Computed values

When ZrNi on AlSb(001) is calculated with r2SCAN, the specific interfacial energy is 0.43 J/m2.
We ran r2SCAN on a CrP2/ZnO (0001) stack and found that its specific interfacial energy is 1.45 J/m2.
We ran r2SCAN on a La/α-Ga2O3 (0001) stack and found that its specific interfacial energy is -7.50 J/m2.
When CuAl on c-BN(110) is calculated with r2SCAN, the specific interfacial energy is 3.45 J/m2.
When a NiAl/CdTe (001) stack is calculated with r2SCAN, the specific interfacial energy is 1.33 J/m2.
We ran r2SCAN on LaSi on ZnTe(001) and found that its specific interfacial energy is -0.89 J/m2.
When a Eu/AlGaSb2 (001) stack is calculated with r2SCAN, the specific interfacial energy is -2.82 J/m2.
We ran r2SCAN on VP on β-Ga2O3(001) and found that its specific interfacial energy is 1.26 J/m2.
We ran r2SCAN on a TiH2/ZnS (110) stack and found that its specific interfacial energy is 0.61 J/m2.
We ran r2SCAN on ScGe on InGaP2(110) and found that its specific interfacial energy is -0.15 J/m2.
When NiSi2 on InAlAs2(110) is calculated with r2SCAN, the specific interfacial energy is 1.02 J/m2.
When a ScP/GaN (10-10) stack is calculated with r2SCAN, the specific interfacial energy is 1.39 J/m2.
We ran r2SCAN on a Sc3RuC4/CdTe (001) stack and found that its specific interfacial energy is -0.33 J/m2.
We ran r2SCAN on a RuAl/Ga2AsP (001) stack and found that its specific interfacial energy is 1.03 J/m2.
We ran r2SCAN on a Cr3Si/BP (110) stack and found that its specific interfacial energy is 2.54 J/m2.
When a RuSb/GaN (0001) stack is calculated with r2SCAN, the specific interfacial energy is 1.67 J/m2.
When a WNi4/SiGe (100) stack is calculated with r2SCAN, the specific interfacial energy is -0.14 J/m2.
When a ScAl3/4H-SiC (000-1) stack is calculated with r2SCAN, the specific interfacial energy is 1.63 J/m2.
We ran r2SCAN on Pd2B on InGaAs2(110) and found that its specific interfacial energy is 0.58 J/m2.
When a TiSi/6H-SiC (000-1) stack is calculated with r2SCAN, the specific interfacial energy is 1.87 J/m2.
When a CaSi/Si (110) stack, with Ga segregated at the interface is calculated with r2SCAN, the specific interfacial energy is 0.58 J/m2.
When a Pt3Pb/4H-SiC (000-1) stack is calculated with r2SCAN, the specific interfacial energy is -0.61 J/m2.
When a CaGe/3C-SiC (100) stack is calculated with r2SCAN, the specific interfacial energy is 1.62 J/m2.
When Hf2Si on InAlAs2(110) is calculated with r2SCAN, the specific interfacial energy is 0.80 J/m2.